{"compound": "H2NiO2", "space_group": "P-3m1, #164", "method": "vdW-DF-C09", "polycrystalline shear modulus in the Voigt-Reuss-Hill approximation [GPa]": 49.69, "aggregate Young's modulus Y (VRH) [GPa]": 125.2, "elastic modulus C11 [GPa]": 189.9, "elastic modulus C12 [GPa]": 84.46, "elastic modulus C13 [GPa]": 45.81, "elastic modulus C33 [GPa]": 102.7}